Ca2ZrPt4Ga3 (P-4m2) | r2SCAN meta-GGA | bulk modulus B 118 GPa
Sr2CaPd7B2 (R-3m) | r2SCAN meta-GGA | n(Pd 4d) per atom summed over filled states 9.3 | mean energy of the filled palladium 4d states measured from the Fermi level -3.37 eV | n(B 2p) per atom summed over filled states 2.5 | mean energy of the filled boron 2p states measured from the Fermi level -4.56 eV
CsZnUTe3 (Cmcm) | r²SCAN+rVV10 | average partial charge on cesium by Bader partitioning 0.78 e | average partial charge on zinc by Bader partitioning 0.52 e | average partial charge on uranium by Bader partitioning 1.70 e | average partial charge on tellurium by Bader partitioning -1.00 e
Mn6GaAl (P4/mmm) | r2SCAN meta-GGA | absolute value of eQV_zz/h at the aluminum nucleus 3.58 MHz | highest-frequency Al NQR line 1.07 MHz
Sc4AuAl12 (Im-3m) | r2SCAN meta-GGA | V_zz at the Sc nucleus 3.09 ×10²¹ V/m² | Sc-site field-gradient asymmetry parameter 0.00 | absolute value of eQV_zz/h at the scandium nucleus 16.4 MHz | highest-frequency Sc NQR line 3.52 MHz | V_zz at the Au nucleus 0.00 ×10²¹ V/m²
Fr3FeH6 (Fm-3m) | r2SCAN meta-GGA | Fe magnetic moment 0.88 μ_B
InBi3 (C222) | r²SCAN+rVV10 | absorptive part of the interband relative permittivity at 0.5 eV 159 | absorptive part of the interband relative permittivity at 0.75 eV 102 | absorptive part of the interband relative permittivity at 1 eV 58 | absorptive part of the interband relative permittivity at 1.25 eV 35 | absorptive part of the interband relative permittivity at 1.5 eV 30 | absorptive part of the interband relative permittivity at 2 eV 15
D024 ZrPd3 (P63/mmc) | r2SCAN meta-GGA | average interband ε₂ between 800 and 2500 nm 13